DFT results

## RhCuAl4 in I422, (100) surface, 6.0 Å film
DFT (PBEsol) results
surface energy: 1.76 J/m²

## TiSiN2O in Cc, (010) surface, 5.8 Å film
MACE-MPA-0 (machine-learned potential) results
surface energy: 1.29 J/m²

## Si2N2O in Cmc21, (010) surface, 11.0 Å film
PBEsol+D3(BJ) results
remark: doubtful: it includes the strain energy of another functional's geometry
surface energy: 2.55 J/m²

## Pb2Sn4Se3Te3 (110) surface in P2/m, no. 10, film 3.8 angstroms in thickness
DFT (PBEsol) results
surface energy: 0.48 J/m²

## Ge5C3 (010) surface in Cm, no. 8, film 5.0 angstroms in thickness
PET-OMat-S (machine-learned potential) results
surface energy: 0.28 J/m²

## B27 TiSi (001) surface, film 7.4 angstroms in thickness
DFT (PBE) results
remark: doubtful: it includes the strain energy of another functional's geometry
surface energy: 2.40 J/m²

## Ga4AlSb5 (11-20) surface in R3m, no. 160, film 4.4 angstroms in thickness
DFT (PBE) results
surface energy: 0.38 J/m²

## orthorhombic tridymite (SiO2) in C2221, no. 20, (110)-oriented surface, film 4.4 angstroms in thickness
DFT (PBE) results
surface energy: 0.51 J/m²
lab value: SiO2 (amorphous): mean surface energy = 0.27 J/m² (surface enthalpy)

## TiNiSi2 in Pmn21, (100) surface, 5.7 Å film
DFT (PBEsol) results
surface energy: 1.68 J/m²

## chalcopyrite CuGaSe2 (110) surface, film 7.9 angstroms in thickness
WC results
surface energy: 0.46 J/m²

## MnCoB2 (100) surface in Pmn21, no. 31, film 4.5 angstroms in thickness
SevenNet-0 (machine-learned potential) results
surface energy: 2.73 J/m²

## NaAg2SbS4 (100) surface in I-42m, no. 121, film 12.1 angstroms in thickness
DFT-LDA results
surface energy: 0.43 J/m²

## HgP4 in P21/c, (010) surface, 7.8 Å film
DFT (PBEsol) results
surface energy: 0.71 J/m²

## tiemannite (HgSe), (110)-oriented surface, film 20.0 angstroms in thickness
DFT (PBE) results
surface energy: 0.14 J/m²

## InGaAlAs3 (010) surface in Imm2, no. 44, film 8.3 angstroms in thickness
DFT-LDA results
remark: doubtful: it includes the strain energy of another functional's geometry
surface energy: 0.77 J/m²

## PdAs2 (001) surface in Pa-3, no. 205, film 8.9 angstroms in thickness
PET-OMat-S (machine-learned potential) results
surface energy: 0.66 J/m²

## CaPd2Ge2 in I4/mmm, (100) surface, 6.4 Å film
r2SCAN meta-GGA results
surface energy: 1.09 J/m²

## Mo in Im-3m, (111) surface, 7.3 Å film
LDA (VWN) results
remark: doubtful: it includes the strain energy of another functional's geometry
surface energy: 3.56 J/m²
lab value: Mo (bcc, Im-3m): mean surface energy = 2.2 J/m²

## L10 FeNi (110) surface, film 3.5 angstroms in thickness
AM05 results
remark: doubtful: it includes the strain energy of another functional's geometry
surface energy: 3.09 J/m²

## AgAl3 (110) surface in P2/c, no. 13, film 14.3 angstroms in thickness
EAM (force field) results
surface energy: 1.12 J/m²

## Al5PAs3Sb (010) surface in Imm2, no. 44, film 6.1 angstroms in thickness
PET-MAD-S 1.6+D3(BJ) (machine-learned potential) results
surface energy: 0.96 J/m²

## PdNiSi (10-10) surface in P-62m, no. 189, film 5.3 angstroms in thickness
r2SCAN meta-GGA results
remark: doubtful: it includes the strain energy of another functional's geometry
surface energy: 1.88 J/m²

## θ-TaN in P-6m2, (11-20) surface, 5.9 Å film
DFT (PBEsol) results
surface energy: 3.38 J/m²

## NaBH4 in P42/nmc, (001) surface, 5.8 Å film
DFT-LDA results
remark: doubtful: it includes the strain energy of another functional's geometry
surface energy: 0.29 J/m²